Simulation summary

Within r2SCAN, Ba₂CdGa₇ [P4̄m2] is found to have a V/N of 23.0 A^3/atom. Fe₅Co₆In [Immm] was studied in r2SCAN, where its V/N equals 12.0 A^3/atom.